Simulation summary

When the fourth transition state in the aqueous cleavage of the Zr-O bond of Zr(OSiH3)2(OH)-OSiH3 (a cluster model of a silicate of Zr) by H2O2 (keeping its O-O bond) (3 further explicit waters, etchant at 1 mol/L, a path on which the metal first binds the new group; at this point: Zr-O breaks) is calculated with ωB97M-V/SMD//B3LYP-D4, the WBI(Zr–O_leaving) is 0.04, the IAO partial charge of the central Zr is 1.71 e and the intrinsic atomic orbital (IAO) charge of the departing oxygen is -0.88 e.